Simulation summary

We ran r2SCAN on Mg substituting for vanadium (site 1 of 2) in MnV$_2$ZrO$_6$ [R3, No. 146] (on 1 of 8 sublattice sites) and found that its net spin moment of the cell is 7 μB and its largest spin moment on one atom is 4.270 μB.

We ran PBEsol on the (100) surface of YNiGe3 [Cmmm] (8.1 Å film) and found that its surface energy is 1.28 J/m².

When KTaO3 [Pm-3m] is calculated with GW (G0W0@PBE), the calculated widest gap near the Fermi level is 3.301 eV and the calculated gap between filled and empty levels is 3.301 eV. Measurements on it find a band gap of 3.5 eV (perovskite).

We ran HSE06 on a (010)-oriented surface of Au$_5$Zn$_2$Al$_2$ [C2/m, No. 12] (film 6.5 angstroms in thickness) and found that its density of states within about 0.2 eV of the Fermi level is 0.277 states/eV per atom.

When Ir substituting for Ge in thortveitite-type Sc2Ge2O7 [C2/m] (1 in 6) is calculated with PBEsol (remark: doubtful), the substitution energy is 5.41 eV.

When InGa$_4$NAs$_4$ [Cm, No. 8] is calculated with r2SCAN+D3(BJ), the calculated gap between filled and empty levels is 0.000 eV.

We ran r2SCAN on Cd substituting for Si in Fe5B2Si [I4/mcm] (1 in 4) and found that its lattice constant a is 5.587 Å, its lattice constant c is 10.43 Å, its mean distance from the doped site to its 10 nearest neighbours is 2.527 Å and its change in volume per atom is 3.273 %.

We ran PBEsol on Sc$_3$Te [Cmcm, No. 63] and found that its formation energy is -0.66 eV per atom.

When InAl$_5$P$_2$Sb$_4$ [Cm, No. 8] is calculated with PBEsol, the shear modulus (Hill average) is 30.75 GPa, the Young's modulus (Hill average) is 78.60 GPa, the Poisson's ratio (Hill average) is 0.278 and the Vickers hardness (empirical estimate) is 4.643 GPa.

We ran PBEsol+DMFT on ZrNbIr$_{10}$ [C2/m, No. 12] and found that its largest lasting moment of a d shell in the paramagnet is 0.000 μB, its largest instantaneous moment of a d shell is 1.687 μB and its mass enhancement of the quasiparticles is 1.003.

When a (111)-oriented surface of L12 Co$_3$Pd (film 4.1 angstroms in thickness) is calculated with r2SCAN, the net magnetic moment is 1.55 μB per atom.

When a (10-10)-oriented surface of NaTl$_2$CrCl$_6$ [P-3m1, No. 164] (film 11.9 angstroms in thickness) is calculated with HSE12s, the electron affinity is 3.40 eV.

When CaRhSb$_2$ [R3m, No. 160] is calculated with PET-OMat-S (machine-learned potential), the lowest optical phonon at the zone centre (negative if imaginary) is 121.4 cm⁻¹.

When fcc iron [Fm-3m, No. 225] is calculated with OFR2, the density of states within about 0.4 eV of the Fermi level is 1.094 states/eV per atom, the spin polarisation near the Fermi level is -59.75 % and the largest spin moment on one atom is 2.622 μB. Experimentally, Fe (Fm-3m) has an ordered moment of 0.7 μB (γ, for Fe, neutron diffraction).

When the (0001) surface of MoPd2 [R-3m] (13.5 Å film) is calculated with r2SCAN, the density of states within about 0.2 eV of the Fermi level is 1.013 states/eV per atom.

We ran r2SCAN on Ge substituting for B in SrB2PtO6 [R-3] (25% Ge) and found that its calculated widest gap near the Fermi level is 1.405 eV and its calculated gap between filled and empty levels is 0.777 eV.